First-principles data

AuSeCl in P-1
functional: r2SCAN+D3(BJ)
mass density: 6.545 g/cm^3
mean nearest-neighbor separation: 2.352 angstrom
a: 5.484 angstrom
b-axis length: 5.658 angstrom
c: 5.898 angstrom
mean distance d_avg of the 3 nearest atoms from the Se site: 2.431 angstrom

hexagonal Ca₃Si₅ in P6̄2m
functional: r²SCAN
mass density: 2.422 g/cm^3
mean nearest-neighbor separation: 2.642 angstrom
a: 6.940 angstrom
c: 4.285 angstrom
mean distance d_avg of the 10 nearest atoms from the Ca site: 3.152 angstrom

trigonal W₃S₅Se in P3m1
functional: r2SCAN+D3(BJ)
mass density: 7.949 g/cm^3
mean nearest-neighbor separation: 2.419 angstrom
a: 3.190 angstrom
c: 18.75 angstrom
mean distance d_avg of the 6 nearest atoms from the W site: 2.425 angstrom

trigonal SrSc₂TiO₆ in P3̄m1
functional: r²SCAN
mass density: 4.082 g/cm^3
mean nearest-neighbor separation: 2.066 angstrom
a: 3.569 angstrom
c: 11.85 angstrom
mean distance d_avg of the 8 nearest atoms from the Ti site: 2.142 angstrom

orthorhombic Pt₂CuAl in Cmmm
functional: r²SCAN
mass density: 14.46 g/cm^3
mean nearest-neighbor separation: 2.642 angstrom
a: 5.607 angstrom
b-axis length: 6.916 angstrom
c: 2.848 angstrom
shortest Pt–X distance (X any atom): 2.642 angstrom

KNaBaSn in F-43m
functional: r²SCAN
mass density: 3.701 g/cm^3
mean nearest-neighbor separation: 3.592 angstrom
a: 8.296 angstrom
mean distance d_avg of the 8 nearest atoms from the Ba site: 3.592 angstrom

monoclinic LiTa₃O₈ in Cm
functional: r²SCAN
mass density: 7.042 g/cm^3
mean nearest-neighbor separation: 1.889 angstrom
a: 12.96 angstrom
b-axis length: 3.847 angstrom
c: 6.729 angstrom
conventional unit-cell parameter β: 107.7 deg

orthorhombic BaAuInGa₂ in Imm2
functional: r²SCAN
mass density: 8.032 g/cm^3
mean nearest-neighbor separation: 2.845 angstrom
a: 4.589 angstrom
b-axis length: 4.637 angstrom
c: 11.44 angstrom
mean distance d_avg of the 5 nearest atoms from the Au site: 2.724 angstrom